DFT results

compound & system & functional & remark & result \\
\hline
clean (110) surface of tungsten & reacted ZnEt2 (split into C2H5Zn (on W) and C2H5 (on W)), θ = 0.88 nm⁻² & r²SCAN on r²SCAN+rVV10 geometries & other products may be lower & work function with the adsorbate 4.39 eV \\
the Σ5 (310)[001] symmetric tilt grain boundary in CsCl-type IrAl & - & PBEsol + Landauer transport & the same calculation in r2SCAN missed its lab check on pure metals' clean boundaries & specific resistance 4.90 fΩ m²; mean electron reflection probability 62.1 %; Landauer conductance per area 0.1266 ×10¹⁵ S/m² \\